Calculated properties

Calculations on Cl at a vacancy trap on the Ti sublattice of titanium aluminide (#123) (Cl next to 4 Ti and 4 Al, one Al atom moved from its own site to a site of Ti) with r2SCAN+rVV10 on rescaled r2SCAN geometries (remark: not checked against measurements; run without spin, though r2SCAN would give the crystal moments) yield a ZPE-uncorrected E_bind(Cl_i–vacancy) with attraction taken as positive of 2.64 eV and an energy released when the vacancy captures an interstitial Cl atom (positive if exothermic, with r²SCAN zero-point correction) of 2.66 eV.
With RPBE on rescaled r2SCAN geometries, we obtain for Cl at a vacancy trap on the C sublattice of dimolybdenum carbide (#60) (Cl next to 6 Mo) (remark: not checked against measurements; the lowest interstitial has a host atom off its site, which may take a high barrier to reach; in the undisturbed crystal it would dissolve less, bind to vacancies more strongly and perhaps move faster) a ZPE-uncorrected E_bind(Cl_i–vacancy) with attraction taken as positive of 1.49 eV and an energy released when the vacancy captures an interstitial Cl atom (positive if exothermic, with r²SCAN zero-point correction) of 1.49 eV.